DFT results

NdPt₂Ge₂ (space group I4/mmm) by PBEsol => formation energy -0.8 eV atom⁻¹
LaCoGa₂Bi (space group P4/mmm) by r2SCAN => formation energy -0.4 eV atom⁻¹
Hf2NiCu3Ga2 (space group P3m1) by PET-OMat-S (machine-learned potential) => formation energy -0.4 eV atom⁻¹
La₄MgAgPb₂ (space group P4/mmm), (3+3) SL by PET-MAD-S 1.6 (machine-learned potential) (remark: doubtful: it relaxed to a cell whose proportions differ from the given one's by over 8%) => formation energy -0.5 eV atom⁻¹
AgAl (space group P2₁/m) by HSE06 => formation energy 0.0 eV atom⁻¹
Zr₄CoRh (space group P4/nmm), (2+2) SL by PBEsol => formation energy -0.4 eV atom⁻¹
NbMoNi₆ (space group P6̄m2), (1+1) SL by r2SCAN => formation energy -0.1 eV atom⁻¹
Y₂SnGe (space group Amm2), (1+1) SL by HSE06 => formation energy -0.9 eV atom⁻¹
HfZrNi₂Ge₄ (space group P4mm) by r2SCAN => formation energy -0.6 eV atom⁻¹
Sb2SSe2, sheet by optB88-vdW (remark: doubtful: it includes the strain energy of another functional's geometry) => formation energy -0.2 eV atom⁻¹
Nb2W2C3 (space group C2/m) by PET-MAD-S 1.6 (machine-learned potential) => formation energy -0.4 eV atom⁻¹
Ta4Nb2Mo3W3 (space group R-3m), 2 + 2 superlattice by PET-OMAD-S (machine-learned potential) => formation energy 0.1 eV atom⁻¹
Ni₄GeSi (space group P4/mmm) by r2SCAN => formation energy -0.3 eV atom⁻¹
L12 TiPt3 (space group Pm-3m) by PBEsol => formation energy -0.9 eV atom⁻¹
NiAuCuIn (space group P42/mmc) by PBEsol => formation energy -0.1 eV atom⁻¹
CsRbC₂N₂ (space group Pm), (1+1) SL by SevenNet-l3i5 (machine-learned potential) => formation energy -0.3 eV atom⁻¹